{"compound": "Ga3Co5", "space_group": "P4/mmm", "method": "r2SCAN", "remark": "the magnetic order is undecided", "largest local moment [Bohr magnetons]": 1.74, "J_s [T]": 0.74, "absolute DOS spin polarization at E_F [%]": 47, "energy change from FM to the most stable non-FM ordering [meV per magnetic atom]": 1}
{"compound": "CmTeCl", "space_group": "P4/nmm", "method": "r2SCAN+rVV10", "density [g/cm³]": 8.63, "formation energy ΔE_cp relative to the most competing phases [meV per atom]": -11, "cohesive energy of the solid [eV atom⁻¹]": 4.70}
{"compound": "CuCa2KO2Cl3", "space_group": "Pmma", "method": "r2SCAN", "formation energy [eV atom⁻¹]": -2.28}
{"compound": "Ni4La3CaO12", "space_group": "Im-3", "method": "r2SCAN", "formation energy [eV atom⁻¹]": -2.31}
{"compound": "CsNbMo2S6", "space_group": "Pmm2", "method": "r2SCAN+rVV10", "calculated min. direct gap [eV]": 1.22}
{"compound": "Cu2MgLiP2", "space_group": "P-3m1", "method": "PBE", "total magnetic moment per atom [μB/atom]": 0.00}
{"compound": "MnSr4O5", "space_group": "R-3m", "method": "r2SCAN", "calculated min. direct gap [eV]": 2.32}
{"compound": "Cs2AgScI6", "space_group": "Fm-3m", "method": "r2SCAN+rVV10", "density [g/cm³]": 4.86, "formation energy ΔE_cp relative to the most competing phases [meV per atom]": 21, "cohesive energy of the solid [eV atom⁻¹]": 3.13}
{"compound": "Sc2Fe3Co", "space_group": "R-3m", "method": "PBE", "average volume per atom [Å³/atom]": 14.2}
{"compound": "Cd4KSb3", "space_group": "R-3m", "method": "HSE06", "calculated VBM–CBM gap [eV]": 0.06}
{"compound": "pyrochlore lead titanium oxide", "method": "r2SCAN+rVV10", "total magnetic moment per atom [μB/atom]": 0.00}
{"compound": "TlCuS", "space_group": "P4/nmm", "method": "HSE06", "calculated min. direct gap [eV]": 1.54}
{"compound": "cesium trichlorochromate(II) (CsCrCl3)", "space_group": "Pm-3m", "method": "r2SCAN", "total magnetic moment per atom [μB/atom]": 0.80}
{"compound": "caesium hexafluorozirconate (Cs2ZrF6)", "space_group": "P-3m1", "method": "r2SCAN", "formation energy [eV atom⁻¹]": -3.71}
{"compound": "WCoN2", "space_group": "P63mc", "method": "r2SCAN", "formation energy [eV atom⁻¹]": -0.25}
{"compound": "Zn3Ni4Ti", "space_group": "Im-3m", "method": "PBE", "formation energy [eV atom⁻¹]": -0.25}
{"compound": "SnSrBa", "space_group": "Pnma", "method": "HSE06", "formation energy [eV atom⁻¹]": -0.73}
{"compound": "SnPtTh", "space_group": "F-43m", "method": "r2SCAN+rVV10", "formation energy [eV atom⁻¹]": -1.17}
{"compound": "In2Ba3O5Cl2", "space_group": "I4/mmm", "system": "species: H2O", "method": "r2SCAN+rVV10", "negative of the reaction energy for H2O uptake [eV per molecule]": 1.32, "H2O uptake by weight in the first reaction step [%]": 2.3}
{"compound": "Co2Na3O5", "space_group": "C2/m", "method": "r2SCAN+U", "average volume per atom [Å³/atom]": 9.7}
{"compound": "Pt8Rh8Sc6Si7", "space_group": "Fm-3m", "method": "r2SCAN", "total magnetic moment per atom [μB/atom]": 0.00}
{"compound": "CuFeCr4S8", "space_group": "F-43m", "method": "PBE", "calculated VBM–CBM gap [eV]": 0.00}
{"compound": "lithium metaarsenate (LiAsO3)", "space_group": "R3c", "system": "no spin", "method": "HSE06", "calculated VBM–CBM gap [eV]": 3.53}
{"compound": "MnVO4·H2O", "space_group": "C2/c", "method": "r2SCAN", "density [g/cm³]": 3.12, "formation energy ΔE_cp relative to the most competing phases [meV per atom]": -9, "cohesive energy of the solid [eV atom⁻¹]": 4.90}
{"compound": "Gd2OsB6", "space_group": "Pbam", "method": "r2SCAN", "calculated VBM–CBM gap [eV]": 0.00}
{"compound": "ThGdBaAs3", "space_group": "P3m1", "system": "compare: mixture", "method": "RPBE", "V_0 (RPBE) [Å³/atom]": 30.75, "ΔE_f (RPBE) [eV atom⁻¹]": -1.324, "RPBE max. site moment [Bohr magnetons]": 6.93}
{"compound": "SrLi4P2", "space_group": "R-3m", "method": "HSE06", "calculated min. direct gap [eV]": 2.49}
{"compound": "Gd2GaAsS2", "space_group": "P-3m1", "method": "PBE", "formation energy [eV atom⁻¹]": -1.42}
{"compound": "AlInMgF6", "space_group": "F-43m", "method": "r2SCAN", "total magnetic moment per atom [μB/atom]": 0.00}
{"compound": "In3Ni2Li3O8", "space_group": "F222", "method": "r2SCAN", "formation energy [eV atom⁻¹]": -1.73}
{"compound": "Ti2CaO4", "space_group": "Cmcm", "method": "r2SCAN", "calculated VBM–CBM gap [eV]": 0.00}
{"compound": "rhombohedral CrCl3", "space_group": "R-3", "method": "r2SCAN+U", "density [g/cm³]": 2.78, "formation energy ΔE_cp relative to the most competing phases [meV per atom]": -287, "experiment": "CrCl3 (hexagonal): density 2.87 g/cm³ (298 K)"}